* monocation [Fe(C$_2$H$_2$O$_2$S)(H$_2$O)$_4$]⁺ in water solution, octahedral, sextet, ligand bound by 1 carboxyl O and 1 thiol S; ligand, in any protonation state: thioglycolate: B3LYP-D4/C-PCM with 12 explicit outer waters (remark: a ligand is largely a radical, so the oxidation state is only formal) mean iron–carboxyl oxygen bond length 2.000 Å, mean bond length from Fe to the ligand's thiol S 2.363 Å, d$_{avg}$(Fe–OH₂) 2.088 Å, n$_{HB}$ donated to outer-shell waters 8, total number of HBs accepted from the outer solvating waters 3
* [Fe(C$_3$H$_7$NO$_2$)(OH)(H$_2$O)$_4$]2+ (solvent: water), octahedral, sextet, ligand bound by 1 carboxyl O, protonated at amine N; ligand, in any protonation state: L-alaninate: B3LYP-D4/C-PCM with 12 explicit outer waters mean iron–carboxyl oxygen bond length 2.065 Å, mean Fe–OH bond distance 1.883 Å, d$_{avg}$(Fe–OH₂) 2.095 Å, n$_{HB}$ donated to outer-shell waters 9, total number of HBs accepted from the outer solvating waters 3